Formula, Space group, Method, Remark, Result
Ta5Co, P2/m, DFT-r2SCAN, -, electronic DOS in a window of about ±0.4 eV centered on the Fermi energy 0.729 states/eV per atom; spin polarization around the Fermi energy -2.03 %; maximum zone-centre phonon frequency ω_max of the modelled cell 203.2 cm^-1; max. atomic spin moment m_s 1.432 Bohr magnetons
cubic NbC, -, LDA (VWN), -, electronic DOS in a window of about ±0.4 eV centered on the Fermi energy 0.370 states/eV per atom
Sc2Mg, Cmcm, DFT (LDA), -, electronic DOS in a window of about ±0.4 eV centered on the Fermi energy 1.299 states/eV per atom
Ba3SrNi4Si4, I4mm, DFT-r2SCAN, -, electronic DOS in a window of about ±0.4 eV centered on the Fermi energy 0.677 states/eV per atom; maximum zone-centre phonon frequency ω_max of the modelled cell 357.4 cm^-1; mixing energy relative to BaNiSi and SrNiSi in the P4/nmm structure 0.749 meV per atom
Nb6Mo2WPt3, Immm, DFT-HSE06, "doubtful: the cells may differ in a second way, such as a distortion that only some of them made, so their differences needn't come from the stated change", electronic DOS in a window of about ±0.4 eV centered on the Fermi energy 0.750 states/eV per atom; maximum zone-centre phonon frequency ω_max of the modelled cell 241.8 cm^-1
Hf3ZrRh2, P4mm, optB88-vdW, -, electronic DOS in a window of about ±0.4 eV centered on the Fermi energy 0.793 states/eV per atom
ZrScRh10, C2/m, r²SCAN+SOC, -, electronic DOS in a window of about ±0.4 eV centered on the Fermi energy 1.074 states/eV per atom
La3Y3InGa2Ge3, C2, DFT-HSE06, -, electronic DOS in a window of about ±0.4 eV centered on the Fermi energy 0.570 states/eV per atom; mixing energy relative to LaYGaGe and LaYInGe in the Amm2 structure 5.183 meV per atom
Co2CuAl3, C2/m, DFT-r2SCAN, -, electronic DOS in a window of about ±0.4 eV centered on the Fermi energy 0.321 states/eV per atom; spin polarization around the Fermi energy -5.90 %; max. atomic spin moment m_s 1.025 Bohr magnetons
W8Al3C, P422, MS2, -, electronic DOS in a window of about ±0.4 eV centered on the Fermi energy 0.620 states/eV per atom
BaCaSb, P4/nmm, DFT (LDA), "doubtful: the average over energy may be far from the value at the Fermi level itself, and can even change the other way", electronic DOS in a window of about ±0.4 eV centered on the Fermi energy 1.168 states/eV per atom
NiFeS2, P-4m2, r²SCAN+rVV10, -, electronic DOS in a window of about ±0.4 eV centered on the Fermi energy 0.594 states/eV per atom; spin polarization around the Fermi energy -49.53 %; max. atomic spin moment m_s 3.135 Bohr magnetons